r2SCAN gives a (10-10)-oriented surface of Zn2Mo3O8 (P63mc) a surface energy σ of 2.09 J m⁻².

r2SCAN predicts that a (001)-oriented surface of Ag2AuGe (Pmm2) has a surface energy σ of 0.70 J m⁻².

r2SCAN+rVV10 predicts that PbBiTeI3 (P-4m2) has a heat of formation of -0.56 eV/atom.

r2SCAN predicts that the (100) surface of ErScNb2Ru4 (P4/mmm) has a surface energy σ of 2.23 J m⁻².

HSE06 gives LaZn3AlTi3O12 (R-3) a calculated minimum vertical gap between the valence and conduction bands of 3.87 eV, a calculated energy gap including spin-orbit interaction of 3.86 eV, a ρ_calc of 5.66 g/cm^3 and a decomposition energy (negative if stable) of 85 meV atom⁻¹.

r2SCAN predicts that the (100) surface of DyS (Fm-3m) has a work function Φ of 2.29 eV.

r2SCAN gives GeSiO4 (I-4) an electronic part of the relative permittivity (εel) of 2.38, a frequency of the softest optical mode at the Brillouin-zone center of 154 cm⁻¹, a max. Gamma-point phonon frequency (incl. LO/TO splitting) of 1115 cm⁻¹ and a mean infrared-active phonon frequency of 330 cm⁻¹.

AMSET without the carriers' screening of phonons (r2SCAN's bands fitted to HSE06's, with spin-orbit coupling) gives Be3As2 (beryllium arsenide) (I-42d) (temperature: 300, bands: hse06, carriers: electrons, doping: 19) an AMSET-predicted Seebeck coefficient α at 300 K for 10¹⁹ cm⁻³ electron doping of -144 μV K⁻¹, a (S²σ)_max (n-type, T = 300 K, AMSET) of 5.2 μW/(cm K²), an AMSET-calculated best-axis power factor (PF) at 300 K, maximized over electron concentration of 6.6 μW/(cm K²), an AMSET peak σS² along the most favourable axis divided by σS² along the least favourable axis at equal n-type doping and 300 K of 2.7 and a peak n-type ZT at 300 K with an assumed lattice thermal conductivity of 0.14.